First-principles data

When the (111) surface of C (Fd-3m) (16.5 Å film, hydrogen-capped) is calculated with PBE0@PBE, the E_vac − E_CBM is 0.45 eV.
When a (110)-oriented surface of Ti2SnN3Br (P4/mmm, #123) (4.3-Å-thick slab) is calculated with PBEsol, the IP is 5.30 eV.
We ran r2SCAN on a Vac_N^{0} center (site 1 of 2) in phenacite-type trigermanium tetranitride (Ge-rich limit, 42-atom supercell) (remark: doubtful: it includes the strain energy of another functional's geometry) and found that its E_form is 2.93 eV.
When a (010)-oriented surface of ordered Zr0.5Ti0.5O2 (P2_12_12, #18) (5.1-Å-thick slab) is calculated with PBE, the E_vac − E_CBM is 3.80 eV.
We ran WC on B2 CoFe and found that its DOS within ~0.2 eV of E_F is 0.661 states/eV per atom, its spin polarization near the Fermi level is -54.96 % and its largest local spin magnetic moment μ_spin is 2.799 μB. When it is measured, the ordered moment is 2.8 μB (for Fe, ordered alloy, approximate, neutron diffraction and magnetization).
When a (0001)-oriented surface of hexagonal germanium oxide (7.6-Å-thick slab) is calculated with SCAN (remark: doubtful: it includes the strain energy of another functional's geometry), the surface energy is 1.02 J/m^2.
When a F_i^{0} center in Ca3PbF8 (P4/mmm, #123) (24-site supercell, all Δμ = 0 relative to the elemental phases) is calculated with AM05 (remark: doubtful: it includes the strain energy of another functional's geometry), the E_form is -0.24 eV.
When the (110) surface of SnGeSSe (Pmc21) (8.8 Å film) is calculated with PBE, the calculated direct gap E_g,dir is 1.080 eV.
When a Zn_Al center in C54 RuAl2 (1 out of 16) is calculated with r2SCAN, the energy of substitution is 1.26 eV.
When the (010) surface of HfZrO4 (Pc) (10.6 Å film) is calculated with MACE-MPA-0 (machine-learned potential), the surface energy is 0.95 J/m^2.
We ran PBE on a Vac_Ge^{0} center (site 1 of 2) in HfZrGe2O8 (I-4, #82) (24-atom host supercell) and found that its total spin magnetic moment of the cell is 4 μB and its largest local spin magnetic moment μ_spin is 0.596 μB.
We ran PBEsol on N substituting for O (6-fold site) in BaSrTi2O6 (I4mm) (1 in 24) and found that its total spin magnetic moment of the cell is 1 μB and its largest local spin magnetic moment μ_spin is 0.497 μB.
We ran r2SCAN on molybdenum mononitride (MoN) (P6_3/mmc, #194) and found that its DOS within ~0.4 eV of E_F is 0.406 states/eV per atom.
We ran LDA on an Al_Ge center in a sheet of GeTiO3 (1 out of 6) (remark: doubtful: it includes the strain energy of another functional's geometry) and found that its energy of substitution is -2.21 eV.
When a (11-20)-oriented surface of Cd3SeTe2 (P3m1, #156) (4.5-Å-thick slab) is calculated with PBE, the E_vac − E_CBM is 3.15 eV.
When a (11-20)-oriented surface of CoPd (P-6m2, #187) (6.6-Å-thick slab) is calculated with PBE, the workfunction is 4.31 eV.
When Ti2TaRu3 (Cmmm, #65) is calculated with MS2 (remark: doubtful), the DOS within ~0.4 eV of E_F is 0.500 states/eV per atom.
We ran PET-OMat-S (machine-learned potential) on Ag2InGaTe4 (I-4) and found that its VRH shear modulus G is 14.26 GPa, its Hill Young's modulus E_H is 37.97 GPa, its formation energy referenced to the I-42d phases of AgInTe2 and AgGaTe2 is 1.308 meV/atom, its ν_VRH is 0.332, its polycrystalline longitudinal elastic wave velocity v_l is 3.162 km s⁻¹ and its S-wave velocity of the polycrystalline material is 1.587 km s⁻¹.
When ordered Sn0.5Ge0.5 (R-3m, #166) is calculated with PET-OMat-S (machine-learned potential), the atomic volume is 30.4 Å³ per atom.
When a (11-20)-oriented surface of Ti3NbAl2C2 (P3m1, #156) (6.1-Å-thick slab) is calculated with PBE, the mean nearest-neighbor separation is 2.217 angstrom, the geometric slab thickness excluding atomic radii is 4.585 angstrom and the min. internuclear distance is 1.992 angstrom.
When Pb3Si2GeC6 (P31m, #157) is calculated with HSE06@PBE, the calculated energy band gap is 1.26 eV.
We ran LDA on a (100)-oriented surface of LiMnAs (P4/nmm, #129) (9.6-Å-thick slab) (remark: not the ground state; doubtful: it includes the strain energy of another functional's geometry) and found that its surface energy is 1.07 J/m^2.
We ran r2SCAN on a (110)-oriented surface of chalcopyrite MgSnAs2 (I-42d, #122) (8.6-Å-thick slab) and found that its IP is 5.40 eV.
When a (11-20)-oriented surface of Mo3CrN4 (P-6m2, #187) (7.0-Å-thick slab) is calculated with r2SCAN (remark: doubtful), the workfunction is 4.27 eV.